rev-vdW-DF2 predicts that Ta(C$_{2}$H$_{4}$)I$_{4}$ surface species on an Al$_{3}$Ta(110) slab with aluminum termination has a nearest-neighbour Ta_ads–Al_surf distance of 2.89 angstrom, a shortest Ta(adsorbate)–Ta(surface) bond length of 2.91 angstrom, a nearest-neighbour C_ads–Al_surf distance of 2.25 angstrom, a nearest-neighbour I_ads–Al_surf distance of 2.82 angstrom, an internal Ta-C bond length of the adsorbate of 2.31 angstrom and a C–C bond distance in the adsorbate of 1.48 angstrom.